Q: What does RPBE//r²SCAN+rVV10 give for the reaction Hf(Me2amd)3* + F* → Hf vacancy + HfF(Me2amd)3(g) (Me2amd = N,N'-dimethylacetamidinate) at a top Hf atom (originally bonded to 6 F) on amorphous HfF4 (1.39 nm² cell) (remark: not checked against measurements; a state may be metastable; one site of one small amorphous model)?
A: The energy required for desorption of the etch product is -0.19 eV.

Q: What does DD-RSH-CAM give for a Ca-on-B substitution in c-BAs?
A: The d_min(Ca–As), q = +1 is 2.45 Å, the displacement of Ca from the lattice site in charge state +1 is 0.95 Å, the d_min(Ca–As), q = 0 is 2.49 Å, the displacement of Ca from the lattice site in charge state 0 is 0.93 Å, the d_min(Ca–As), q = -1 is 2.46 Å and the displacement of Ca from the lattice site in charge state -1 is 0.86 Å.

Q: What does r2SCAN give for carbon interstitial at the coincident-site interface joining IrAl(110) to the O-terminated α-quartz-type SiO2(0001) face (most stable interstitial site, one solute atom per 1.27 nm², matched at 10:6 surface cells, rotated by 0°, SiO2 strained by 1.4% and -0.6%) (remark: not checked against measurements; an idealized interface, with no sites tried inside the SiO2; the partner has distorted; the host has moments that may be an artifact)?
A: The segregation energy referenced to an interstitial site in bulk IrAl (negative values favor segregation) is -4.97 eV.

Q: What does harmonic transition-state theory on optB88-vdW//rev-vdW-DF2 give for the reaction cyclo[C(CHO)CHCHCHCH]* + O* → cyclo[C(CO)CHCHCHCH]* + OH* on Ir(100) (remark: the same calculation in rev-vdW-DF2 missed its lab check on barriers)?
A: The log10(k_f/s⁻¹) at 200 °C, per site at unit coverages is 5.7, the log10(k_f/s⁻¹) at 300 °C, per site at unit coverages is 6.9, the log10(k_f/s⁻¹) at 400 °C, per site at unit coverages is 7.8 and the log10 of the reverse rate constant in s⁻¹ at 300 °C, per site at unit coverages is 4.7.

Q: What does rev-vdW-DF2 give for the band of the symmetric C-H stretch of CH2 bonded to C and three Ru (one mode per cell) at the reacting site after the step ZnEt* → Zn* + Et* (earlier: ZnEt2 dissociates at its bond to Et) on clean Ru(0001) (1.0 nm² cell) (remark: such values missed their lab check in r2SCAN+rVV10; the product may have lower forms)?
A: The harm. freq. is 2307 1/cm.

Q: What does r²SCAN+rVV10 give for supported Bi_2 cluster on bare β-phase Mo2N(001) (lowest form found, unreacted with the surface) (remark: this method missed its lab check; a much lower form may have been missed; the slab's magnetism may be an artefact)?
A: The per-atom dissociation energy of the supported cluster into isolated adatoms is -0.70 eV, the E_detach (one atom to an isolated adatom) is -1.39 eV and the binding energy per atom relative to free atoms (positive = bound) is 3.49 eV.

Q: What does r²SCAN-D4//ωB97X-D3(BJ) give for the reactant complex of the gas-phase reaction MoO2Br2 + Si(OH)3(Si(OH)3) → MoO2(Si(OH)3)Br + SiBr(OH)3 (singlet; second reactant: a molecular model of an oxygen vacancy, which is an Si-Si bond; surface modeled: silica) (remark: not checked against measurements)?
A: The enthalpy at 298 K with respect to the infinitely separated reactants is -62.2 kJ mol⁻¹.

Q: What does dielectric-dependent range-separated hybrid r²SCAN give for a single Cl atom adsorbed on a free-standing 2H-WS2 monolayer at +4% biaxial strain?
A: The stable charge state at midgap Fermi level is 0.00 e, the maximum stable charge state is 1 e and the minimum stable charge state is -1 e.

Q: What does r²SCAN+rVV10 give for a free-standing α-PbO2-type (Pbcn) GeO2(110) slab with 4 cation layers (indexed on a 4.3 × 5.3 × 4.8 Å cell, with 2 HF taken up on each face per 33 Å² cell) (remark: not checked against measurements)?
A: The cation layer 1–2 spacing change vs. bulk (layer 1 at surface, avg. of both sides) is -0.1 % and the cation layer 2–3 spacing change vs. bulk (layer 1 at surface, avg. of both sides) is -0.1 %.

Task: estimate the LAK on r²SCAN geometries result for an O atom (bonded to 2 In and 2 Zn at 1.95 to 2.35 Å) in amorphous indium zinc oxide with an atomic In:Zn ratio of 1:1 (defect-free, quenched sample 6) (remark: such values missed their lab check; a learned potential made the glass).
Answer: ¹⁷O quadrupolar coupling constant C_Q -1.51 MHz

Q: What does optB88-vdW//rev-vdW-DF2 give for the reaction SiH3N(CH3)2* → N(CH3)2* + SiH3* on Si-terminated TaSi2(10-12) precovered with 3.9 N(CH3)2 per nm² (1.53 nm² cell) (remark: the same calculation in rev-vdW-DF2 missed its lab check on clean surfaces' barriers; an adsorbed state may be short-lived; it may split as it lands; the barrier may be far too high, as the path may not begin at the reactant's lowest pose; the layer rearranges into a higher form than its reference, and a lower one may exist; a lower path, on which other bonds change too, may exist)?
A: The activation energy from the adsorbed reactant is 1.32 eV.

Q: What does HSE06 give for Co on Hf's site in HfZrO4 in Pc (polar orthorhombic phase, Hf and Zr in alternate (001) planes, charge -2, spin 3/2, about C1 symmetry, nucleus: Zr with 7 O at 1.98 to 2.29 Å, 3.6 Å from the atom with the most spin) (remark: hardly checked against measurements for such a metal; the isotropic part lacks core polarization)?
A: The ⁹¹Zr anisotropic hyperfine coupling constant b (A∥ = a + 2b) is 0.18 MHz.

Q: What does ωB97X-D3(BJ) give for the saddle point on the gas-phase silylation path Sc(N(CH3)2)3 + Si2H6 → Sc(N(CH3)2)2(SiH3) + SiH3N(CH3)2 (singlet path, step 1 of 2)?
A: The distance between the Si and N atoms that become bonded in the reaction is 2.28 Å and the Mayer bond index of the Si-N bond that the reaction creates is 0.33.

Q: What does optB86b-vdW on r²SCAN geometries give for Be migration by the vacancy mechanism in VN in P-6m2 (on V's site, paired with a vacancy of V, rich limits set by the pure elements or spontaneous vacancies, ignoring other compounds) (remark: the same calculation in r2SCAN missed its lab check; a structure wasn't relaxed in its final electronic state; diffusion in real samples may be far faster)?
A: The diffusion activation energy at the equilibrium vacancy concentration under V-rich conditions is 6.20 eV and the diffusion activation energy at the equilibrium vacancy concentration under N-rich conditions is 3.46 eV.

Q: What does LAK on r²SCAN geometries give for an In atom (bonded to 5 O at 2.05 to 2.37 Å) (the lower in coupling of 2 such) in amorphous In-Ga oxide (In:Ga = 1:1) (defect-free, quenched sample 8) (remark: such values missed their lab check, which had only other elements; a learned potential made the glass)?
A: The C_Q(¹¹⁵In) is -257 MHz.

Q: What does HSE06 ΔSCF on r²SCAN geometries give for a N-on-B antisite defect paired with a N-on-B antisite defect in h-BN (at the measured lattice, charge 0, atom: N with 3 B at 1.44 Å, 3.1 Å from the defect) (remark: such values missed their lab check)?
A: The N 1s core-level shift relative to the perfect crystal is -0.22 eV.

Q: What does ωB97M-V/SMD//B3LYP-D4 give for TS1 (SiF3-Ge(SiH3)3 + HF, Si–Ge cleavage, SiGe cluster model, aq.) (3 further explicit waters, etchant at 1 mol/L, associative path; at this point: Si-F forms and H transfer)?
A: The Wiberg bond order between the central Si and the leaving Ge is 0.92, the q_IAO(central Si) is 1.71 e, the IAO charge on the leaving Ge is -0.35 e and the Si-F Wiberg bond order (forming bond) is 0.14.

Q: What does PBE0-D3(BJ) on a saddle from the learned potential OrbMol-v2 give for the gas-phase oxidative addition WCp2 + HF → WHCp2F (remark: not checked against measurements; DFT didn't confirm this saddle; strong spin-orbit coupling is left out)?
A: The electronic energy change from the separated reactants to the transition structure on the singlet potential energy surface is 36.1 kJ mol⁻¹.

Q: What does RPBE//r²SCAN+rVV10 give for the reaction N2H4 → NHNH2* + H* (dissociative adsorption) on clean (110) surface of GaAs (1.35 nm² cell) (remark: not checked against measurements)?
A: The energy of adsorption before reaction, with negative values for bound states is -0.70 eV and the E(product) − E(separated reactants) is 0.36 eV.

Task: estimate the PBEsol result for 2D Ge2SSe (SnS prototype), top Ge+S, bottom Ge+Se (relaxed from a polar start) (remark: not checked against measurements).
Answer: valence band maximum with respect to the top-surface vacuum level -4.425 eV and energy of the conduction band bottom with the top-side vacuum level set to zero -3.400 eV

Q: What does PBEsol on HSE06 geometries give for Cd on Hf's site in monoclinic HfO2 in P21/c (charge -1, spin 1/2, about C1 symmetry, nucleus: Hf with 7 O at 1.98 to 2.31 Å, 4.69 Å from the atom with the most spin) (remark: this charge is never the stable one)?
A: The atomic spin population (Voronoi partitioning) is 0.003 electrons.

Task: estimate the vdW-DF2 result for EtSH adsorbed on bare tetragonal W2N(001), of the β-Mo2N type (coverage 0.68 per nm², intact) (remark: the same calculation in r2SCAN+rVV10 missed its lab check; the surface is metastable, as it has a lower form; at best metastable, as a reacted form is lower in r2SCAN+rVV10).
Answer: E_ad (negative values indicate attraction to the surface) -1.19 eV

Task: estimate the LC-ωPBE-D3(BJ)/SMD//B3LYP-D4 with no outer waters result for the formation of [SiO2(C9H6NO)(OH)]²⁻ from [SiO2(OH)2]²⁻ and C9H7NO in aqueous solution with release of H2O (ligand, in any protonation state: 8-hydroxyquinolinate) (remark: not checked against measurements, and ωB97M-V/SMD's mean absolute error on binding constants is 9.3 log units).
Answer: log K at 25 °C -2.7

Task: estimate the PBEsol ΔSCF on r²SCAN geometries result for a Te-on-As substitution paired with a C-on-As substitution in AlAs (charge 0, atom: C with 4 Al at 1.99 to 2.02 Å, part of the defect) (remark: such values missed their lab check; one k-point can split like atoms by about 0.3 eV).
Answer: C 1s core-level binding energy shift relative to substitutional C on the As site in charge state -1 0.34 eV